First-principles data

We ran r²SCAN on NaYZn(SO$_{4}$)$_{3}$ in No. 161 and found that its splitting of the top two valence bands is 0.00 eV.
When SrEuH2I2 in P4mm is calculated with r²SCAN+rVV10, the magnitude of C$_{Q}$(Eu) is 187 MHz, the highest ν$_{NQR}$(Eu) is 56.2 MHz, the principal component of the electric field gradient at the hydrogen site is -0.053 ×10²¹ V/m², the H-site field-gradient asymmetry parameter is 0.55, the magnitude of C$_{Q}$(H) is 0.0037 MHz and the highest ν$_{NQR}$(H) is 0.0032 MHz.
When BaAgScSe$_{3}$ in No. 11 is calculated with HSE, the theoretical band gap is 1.41 eV.
When La3Rh2Pd2Ge4 in Immm is calculated with r²SCAN, the NN Rh–Ge separation is 2.46 Å, the NN Pd–Ge separation is 2.51 Å, the NN La–Ge separation is 3.19 Å and the NN La–Rh separation is 3.24 Å.
When Pd2AuZn5 in I4/mmm is calculated with r²SCAN, the palladium 4d occupation number per atom is 9.6, the E$_{F}$-referenced center of mass of the occupied Pd 4d partial DOS is -3.31 eV, the gold 5d occupation number per atom is 9.8, the E$_{F}$-referenced center of mass of the occupied Au 5d partial DOS is -5.34 eV, the zinc 3d occupation number per atom is 10 and the E$_{F}$-referenced center of mass of the occupied Zn 3d partial DOS is -7.72 eV.
We ran r²SCAN on Cu$_{4}$AgZn$_{2}$ in No. 71 and found that its real dielectric function ε$_{1}$(633 nm) is -14 and its imaginary part of the dielectric constant at a wavelength of 633 nm is 9.3.
When K2TmPuO6 in Fm-3m is calculated with r²SCAN, the Pu spin moment magnitude (with SOC, without 4f moments) is 1.09 μB.
We ran r²SCAN+rVV10 on Rb$_{2}$NaInBr$_{6}$ in No. 87 and found that its atomic volume is 32.4 Å^3/atom.